Simulation summary

| compound | space group | theory | result |
|---|---|---|---|
| Ca6RhAg5 | Cmmm | DFT (r2SCAN) | Rh 4d orbital occupancy per atom 9.0; occupied Rh 4d band center relative to the Fermi level -1.64 eV; Ag 4d orbital occupancy per atom 9.9; occupied Ag 4d band center relative to the Fermi level -5.13 eV |
| SrPt2Be2 | Fddd | DFT (r2SCAN) | Pt 5d orbital occupancy per atom 9.0; occupied Pt 5d band center relative to the Fermi level -3.91 eV |
| NaPb2BiSe4 | P2/m | r2SCAN+rVV10 | Pb 6s orbital occupancy per atom 1.9; VBM-referenced center of mass of the occupied Pb 6s partial DOS -7.33 eV; Pb 6p orbital occupancy per atom 1.6; Bi 6s orbital occupancy per atom 2.0; VBM-referenced center of mass of the occupied Bi 6s partial DOS -10.74 eV; Bi 6p orbital occupancy per atom 2.3 |
| BiHfSe | C2/m | r2SCAN+rVV10 | Bi 6s orbital occupancy per atom 1.8; occupied Bi 6s band center relative to the Fermi level -11.00 eV; Bi 6p orbital occupancy per atom 3.3; occupied Bi 6p band center relative to the Fermi level -2.78 eV; Hf 5d orbital occupancy per atom 2.9; Se 4p orbital occupancy per atom 4.4 |
| VTeSe | P-1 | r2SCAN+rVV10 | V 3d orbital occupancy per atom 3.8; occupied V 3d band center relative to the Fermi level -2.07 eV; Te 5s orbital occupancy per atom 1.9; occupied Te 5s band center relative to the Fermi level -11.24 eV; Te 5p orbital occupancy per atom 4.2; occupied Te 5p band center relative to the Fermi level -2.81 eV |
| CaRhBi | Pnma | DFT (r2SCAN) | Rh 4d orbital occupancy per atom 8.7; occupied Rh 4d band center relative to the Fermi level -1.92 eV; Bi 6s orbital occupancy per atom 1.7; occupied Bi 6s band center relative to the Fermi level -11.33 eV; Bi 6p orbital occupancy per atom 3.8; occupied Bi 6p band center relative to the Fermi level -3.12 eV |
| C18H22CoN4O16 | P-1 | r2SCAN+rVV10 | N 2p orbital occupancy per atom 1.8; VBM-referenced center of mass of the occupied N 2p partial DOS -9.57 eV; H 1s orbital occupancy per atom 0.5; VBM-referenced center of mass of the occupied H 1s partial DOS -6.47 eV; Co 3d orbital occupancy per atom 7.2; VBM-referenced center of mass of the occupied Co 3d partial DOS -1.77 eV |
| C7H7BrO | P2_1 | r2SCAN+rVV10 | Br 4p orbital occupancy per atom 5.0; VBM-referenced center of mass of the occupied Br 4p partial DOS -2.30 eV |
| C2H8N8O6 | P-1 | r2SCAN+rVV10 | C 2p orbital occupancy per atom 2.1; VBM-referenced center of mass of the occupied C 2p partial DOS -5.58 eV; H 1s orbital occupancy per atom 0.4; VBM-referenced center of mass of the occupied H 1s partial DOS -8.06 eV; O 2p orbital occupancy per atom 4.5; VBM-referenced center of mass of the occupied O 2p partial DOS -4.04 eV |
| Tl4I3F | Immm | r2SCAN+rVV10 | Tl 6s orbital occupancy per atom 1.9; VBM-referenced center of mass of the occupied Tl 6s partial DOS -4.17 eV; Tl 6p orbital occupancy per atom 0.7; VBM-referenced center of mass of the occupied Tl 6p partial DOS -2.61 eV; I 5p orbital occupancy per atom 5.2; VBM-referenced center of mass of the occupied I 5p partial DOS -1.75 eV |
| La2Au4InGe3 | P-4m2 | DFT (r2SCAN) | La 5d orbital occupancy per atom 2.1; occupied La 5d band center relative to the Fermi level -2.65 eV; La 4f orbital occupancy per atom 0.2; occupied La 4f band center relative to the Fermi level -1.94 eV; Au 5d orbital occupancy per atom 9.5; occupied Au 5d band center relative to the Fermi level -5.25 eV |
| MgZr3Tc2 | P4/mmm | DFT (r2SCAN) | Zr 4d orbital occupancy per atom 3.1; occupied Zr 4d band center relative to the Fermi level -1.93 eV; Tc 4d orbital occupancy per atom 6.3; occupied Tc 4d band center relative to the Fermi level -1.88 eV |
| URe2 | Cmcm | DFT (r2SCAN) | U 6d orbital occupancy per atom 3.0; occupied U 6d band center relative to the Fermi level -2.91 eV; U 5f orbital occupancy per atom 2.9; occupied U 5f band center relative to the Fermi level -0.87 eV; Re 5d orbital occupancy per atom 5.8; occupied Re 5d band center relative to the Fermi level -2.92 eV |
| La6CoIn2Ga | R-3 | DFT (r2SCAN) | In 5s orbital occupancy per atom 1.2; occupied In 5s band center relative to the Fermi level -5.52 eV; In 5p orbital occupancy per atom 2.1; occupied In 5p band center relative to the Fermi level -1.52 eV; Ga 4s orbital occupancy per atom 1.2; occupied Ga 4s band center relative to the Fermi level -5.85 eV |
| RbCeAlS4 | P2_1/m | r2SCAN+rVV10 | S 3p orbital occupancy per atom 4.7; VBM-referenced center of mass of the occupied S 3p partial DOS -2.00 eV |
| MnPtCuZn | F-43m | DFT (r2SCAN) | Mn 3d orbital occupancy per atom 5.5; occupied Mn 3d band center relative to the Fermi level -3.25 eV; Pt 5d orbital occupancy per atom 9.2; occupied Pt 5d band center relative to the Fermi level -3.74 eV; Cu 3d orbital occupancy per atom 9.8; occupied Cu 3d band center relative to the Fermi level -3.09 eV |
| WFe2Zn | Fm-3m | DFT (r2SCAN) | W 5d orbital occupancy per atom 5.3; occupied W 5d band center relative to the Fermi level -2.71 eV; Fe 3d orbital occupancy per atom 6.8; occupied Fe 3d band center relative to the Fermi level -2.50 eV; Zn 3d orbital occupancy per atom 9.9; occupied Zn 3d band center relative to the Fermi level -7.37 eV |
| YSc5Mg4 | P4/mmm | DFT (r2SCAN) | Y 4d orbital occupancy per atom 2.3; occupied Y 4d band center relative to the Fermi level -0.86 eV; Sc 3d orbital occupancy per atom 2.0; occupied Sc 3d band center relative to the Fermi level -0.86 eV |
| K2UTiN4 | P2/m | DFT (r2SCAN) | K 3p orbital occupancy per atom 6.0; VBM-referenced center of mass of the occupied K 3p partial DOS -14.50 eV; U 6d orbital occupancy per atom 1.9; VBM-referenced center of mass of the occupied U 6d partial DOS -3.43 eV; U 5f orbital occupancy per atom 2.6; VBM-referenced center of mass of the occupied U 5f partial DOS -1.89 eV |
| InSn3 | P-6m2 | DFT (r2SCAN) | In 5s orbital occupancy per atom 1.4; occupied In 5s band center relative to the Fermi level -4.43 eV; In 5p orbital occupancy per atom 1.7; occupied In 5p band center relative to the Fermi level -3.86 eV; Sn 5s orbital occupancy per atom 1.7; occupied Sn 5s band center relative to the Fermi level -6.45 eV |
| CsK2RhO4 | I-42m | DFT (r2SCAN) | Cs 5p orbital occupancy per atom 5.9; VBM-referenced center of mass of the occupied Cs 5p partial DOS -8.98 eV; K 3p orbital occupancy per atom 5.9; VBM-referenced center of mass of the occupied K 3p partial DOS -13.67 eV; Rh 4d orbital occupancy per atom 6.7; VBM-referenced center of mass of the occupied Rh 4d partial DOS -4.69 eV |
| BaLa2F8 | C2/m | DFT (r2SCAN) | F 2p orbital occupancy per atom 5.6; VBM-referenced center of mass of the occupied F 2p partial DOS -1.15 eV |
| Ca3NpHf2N6 | C2/m | DFT (r2SCAN) | Np 6d orbital occupancy per atom 1.8; occupied Np 6d band center relative to the Fermi level -3.91 eV; Np 5f orbital occupancy per atom 3.8; occupied Np 5f band center relative to the Fermi level -1.31 eV; Hf 5d orbital occupancy per atom 2.0; occupied Hf 5d band center relative to the Fermi level -3.98 eV |
| PbAt4O12 | P-1 | DFT (r2SCAN) | Pb 6s orbital occupancy per atom 0.9; VBM-referenced center of mass of the occupied Pb 6s partial DOS -7.18 eV; Pb 6p orbital occupancy per atom 0.8; VBM-referenced center of mass of the occupied Pb 6p partial DOS -3.78 eV; At 6p orbital occupancy per atom 2.0; VBM-referenced center of mass of the occupied At 6p partial DOS -4.85 eV |